Within PBE, FeCoNi intermetallic (#107) is found to have a lattice constant a of 2.490 Å, a unit cell dimension c of 10.83 Å, a mass density of 8.580 g cm⁻³, a mean nearest-neighbour (NN) spacing of 2.487 Å and a minimum atomic pair distance r<sub>min</sub> of 2.485 Å.
Within PBEsol, S substituting for N (next to 2 Al and 4 Sc) in ordered Al<sub>0.2</sub>Sc<sub>0.8</sub>N (#87) (1 in 15) is found to have a lattice constant a of 7.039 Å, a unit cell dimension c of 4.448 Å, an average distance from the impurity site to the 6 nearest atoms of 2.401 Å and a change in cell volume per atom of 3.497 %.
Within PBEsol, P substituting for Se in GeSb<sub>2</sub>Se<sub>2</sub>Te<sub>2</sub> (#166) (1 in 8) is found to have a lattice constant a of 4.082 Å, a unit cell dimension c of 37.81 Å, an average distance from the impurity site to the 6 nearest atoms of 2.815 Å and a change in cell volume per atom of -1.107 %.
Nb substituting for Ta in TaSi<sub>3</sub>C<sub>4</sub> (#156) (1 in 4) was studied in PBE, where its lattice constant a equals 3.153 Å, its unit cell dimension c equals 10.67 Å, its average distance from the impurity site to the 4 nearest atoms equals 2.079 Å and its change in cell volume per atom equals -0.090 %.
Within PBE, Cd5Se4Te (Cm) is found to have a lattice constant a of 7.699 Å, a b of 4.445 Å and a unit cell dimension c of 18.32 Å.
ordered Ga<sub>0.4</sub>Al<sub>0.6</sub>Sb (#8) was studied in r2SCAN, where its lattice constant a equals 7.553 Å, its b equals 4.362 Å and its unit cell dimension c equals 17.95 Å.
tin oxide (SnO) (#31) was studied in PBE+D3(BJ), where its lattice constant a equals 3.351 Å, its b equals 5.723 Å, its unit cell dimension c equals 3.867 Å, its mass density equals 6.034 g cm⁻³, its mean nearest-neighbour (NN) spacing equals 2.153 Å and its average interlayer distance d equals 5.723 Å. As measured, SnO (tetragonal, P4/nmm) has a density of 6.45 g/cm³ (298 K).
C15 ScNi<sub>2</sub> was studied in PBEsol, where its lattice constant a equals 6.815 Å. Experimentally, it has a = 6.926 Å (C15 Cu2Mg type).
Within PBE+D3(BJ), As substituting for S (next to 3 Ti) in titanium molybdenum sulfide (TiMoS<sub>4</sub>) (#187) (1 in 16) is found to have a lattice constant a of 3.200 Å, a unit cell dimension c of 12.00 Å, an average distance from the impurity site to the 3 nearest atoms of 2.664 Å and a change in cell volume per atom of 0.127 %.
ordered W<sub>0.5</sub>Mo<sub>0.5</sub>Se<sub>2</sub> (#51) was studied in PBE+D3(BJ), where its lattice constant a equals 12.74 Å, its b equals 3.277 Å and its unit cell dimension c equals 5.677 Å.
Within r2SCAN, Si substituting for Ga (site 1 of 2) in In3Ga2AlN6 (Cm) (1 in 6) is found to have a lattice constant a of 12.25 Å, a b of 3.320 Å, a unit cell dimension c of 8.022 Å, an average distance from the impurity site to the 4 nearest atoms of 1.798 Å and a change in cell volume per atom of -0.611 %.
Zr<sub>4</sub>CN<sub>3</sub> (#166) was studied in PBE, where its lattice constant a equals 3.271 Å, its unit cell dimension c equals 32.02 Å, its mass density equals 7.032 g cm⁻³, its mean nearest-neighbour (NN) spacing equals 2.302 Å and its minimum atomic pair distance r<sub>min</sub> equals 2.299 Å.